First-principles data

Formula & System & Functional & Remark & Result \\
\hline
a-SiBCN containing 8 at.% H (Si$_{28}$B$_{24}$N$_{54}$C$_8$H$_{10}$ cell) & reaction B-N + H2O → B-OH + H-N of one molecule with one B-N bond, at one 1.49 Å bond picked as typical, with the attacked B bonded to 2 N and 1 C, and the leaving N to 1 B and 2 Si at angles of 104° and 129° to the bond, in the product & r2SCAN+rVV10 & the glass is a bond-switching model & distance between the attacked B and the leaving N 2.78 Å; B–O distance (attacked atom to the molecule's O) 1.38 Å; distance between the O of the molecule and the transferred H 2.39 Å; N···H distance (leaving atom to transferred atom) 1.02 Å \\
amorphous sp²-BN & reaction B-N + H2 → B-H + H-N of one molecule with one B-N bond, reactant complex, one representative bond of original length 1.46 Å between the attacked B (bound to 3 N) and the leaving N (bound to 3 B, at 119° and 129° to the bond) & r2SCAN+rVV10 & the glass is a bond-switching model & distance between the attacked B and the leaving N 1.46 Å; distance of the molecule's attacking hydrogen atom from the attacked boron atom 3.23 Å; H(attacking)–H(transferred) distance 0.75 Å; N···H distance (leaving atom to transferred atom) 3.18 Å \\